DFT results

Electrons in AgMg2GaS4 (space group I-42m) was studied in r2SCAN with spin–orbit coupling, where its max. power factor/τ (T = 300 K) equals 2.0 ×10¹⁰ W/(m K² s), its max. power factor/τ (T = 600 K) equals 5.5 ×10¹⁰ W/(m K² s) and its max. power factor/τ (T = 900 K) equals 9.7 ×10¹⁰ W/(m K² s). Electron carriers in Ag2 Ba1 S2 Se2 Si1 (space group #5) was studied in r2SCAN with spin–orbit coupling, where its maximum power factor divided by relaxation time at room temperature with a Seebeck coefficient magnitude of at least 100 μV/K equals 2.2 ×10¹⁰ W/(m K² s) and its maximum power factor divided by relaxation time at 600 K with a Seebeck coefficient magnitude of at least 100 μV/K equals 8.4 ×10¹⁰ W/(m K² s).